- θ-CuAl2 (101)[010] STGB containing Cl substituted for Cu, solute coverage 1.08 atoms/nm²: r²SCAN (remark: not checked against measurements; a lower structure of the clean boundary exists) segregation energy relative to the equivalent site in bulk CuAl2 (negative if bound), most stable site -1.68 eV